Simulation summary

NiCr2B2 (Immm, #71) / HSE / ion-clamped dielectric constant: 29.5 / n: 5.43 / n_max − n_min: 0.944 / reflectivity below the band gap: 0.475 / electronic polarisability: 9.81 Å³ per formula unit
CaMnB2O6 (R-3, #148), at 600 kelvin / r2SCAN+U / 50% quantile of the κL-weighted phonon frequency distribution for a 100 nm grain size: 118 1/cm / 90% quantile of the κL-weighted phonon frequency distribution for a 100 nm grain size: 312 1/cm
CdCON2H4Cl2 (P-1, #2), valence-band holes / HSE06 with spin–orbit coupling (remark: The holes are so heavy that they may hop rather than move in bands, which the calculation assumes) / Seebeck coefficient at 900 K and a carrier concentration of 1e+18 cm⁻³: 847 μV K⁻¹ / Seebeck coefficient at 900 K and a carrier concentration of 1e+19 cm⁻³: 649 μV K⁻¹ / Seebeck coefficient at 900 K and a carrier concentration of 1e+20 cm⁻³: 450 μV K⁻¹ / Seebeck coefficient at 900 K and a carrier concentration of 1e+21 cm⁻³: 252 μV K⁻¹
TiCr5Ga2 (P-4m2) / r²SCAN / 298 K rms displacement ⟨u_c²⟩^(1/2) of titanium atoms: 0.076 Å / rms displacement of Ti perpendicular to c at 298 K: 0.071 Å / 298 K rms displacement ⟨u_c²⟩^(1/2) of chromium atoms: 0.075 Å / rms displacement of Cr perpendicular to c at 298 K: 0.074 Å / 298 K rms displacement ⟨u_c²⟩^(1/2) of gallium atoms: 0.072 Å / rms displacement of Ga perpendicular to c at 298 K: 0.072 Å
Hf4C3N (Pm-3m, #221) / r²SCAN / resistivity ρ at 300 K: 14 μΩ cm
Cs2PdSb2 (Cmcm) / r2SCAN+rVV10 / Cs rms displacement from equilibrium along a, ⟨u_a²⟩^(1/2), at 298 K: 0.187 Å / square root of the b-axis mean-square displacement of Cs at 298 K: 0.188 Å / 298 K rms displacement ⟨u_c²⟩^(1/2) of cesium atoms: 0.176 Å / Pd rms displacement from equilibrium along a, ⟨u_a²⟩^(1/2), at 298 K: 0.229 Å / square root of the b-axis mean-square displacement of Pd at 298 K: 0.136 Å / 298 K rms displacement ⟨u_c²⟩^(1/2) of palladium atoms: 0.142 Å
Sr2SiO3Cl2 (I4/m) / HSE / ion-clamped dielectric constant: 2.80 / n: 1.67 / n_max − n_min: 0.024 / reflectivity below the band gap: 0.064 / electronic polarisability: 13.4 Å³ per formula unit
V2SrO6 (Pnma, #62) / r²SCAN / root-mean-square displacement of Sr along one axis at 0 K: 0.041 Å / root-mean-square displacement of V along one axis at 0 K: 0.039 Å / root-mean-square displacement of O along one axis at 0 K: 0.059 Å
Ru3SrO9 (P21/m, #11), at 300 kelvin / r²SCAN / lattice thermal conductivity along the a axis within a single 100 nm grain: 3.8 W/(m·K) / lattice thermal conductivity κL of an individual 100 nm crystallite along the b axis: 6.7 W/(m·K) / lattice thermal conductivity along the c axis within a single 100 nm grain: 3.6 W/(m·K)
Ti2Y2O5S2 (I4/mmm, #139), conduction electrons / HSE06 with spin–orbit coupling / maximum power factor per unit relaxation time (PF/τ) at 300 K: 9.7 ×10¹⁰ W/(m K² s) / maximum power factor per unit relaxation time (PF/τ) at 600 K: 19 ×10¹⁰ W/(m K² s) / maximum power factor per unit relaxation time (PF/τ) at 900 K: 28 ×10¹⁰ W/(m K² s)
CuCaP (P63/mmc, #194) / r²SCAN / root-mean-square displacement of Ca along one axis at 298 K: 0.087 Å / root-mean-square displacement of Cu along one axis at 298 K: 0.087 Å / root-mean-square displacement of P along one axis at 298 K: 0.082 Å
MoGd6O12 (R-3, #148), at 600 kelvin / r²SCAN / lattice thermal conductivity along the a axis within a single 100 nm grain: 1.6 W/(m·K) / lattice thermal conductivity κL of an individual 100 nm crystallite along the b axis: 1.6 W/(m·K) / lattice thermal conductivity along the c axis within a single 100 nm grain: 1.8 W/(m·K)